Computed values

Within r²SCAN with HSE06 band edges, N on O's site in Li4SeO5 (C2/c) (site 4e at 0 0.37 0.25) is found to have an unpaired electron number in the q = +3 state of 0.00, an unpaired electron number in the q = +1 state of 0.00, an unpaired electron number in the q = 0 state of 1 and an unpaired electron number in the q = -1 state of 0.00.
Within r²SCAN with HSE06 band edges, Au on Zn's site in ZnAu2F8 (P21/c) (in the growth that favours it most) is found to have a defect formation energy E^f for a mid-gap Fermi level of 0.26 eV.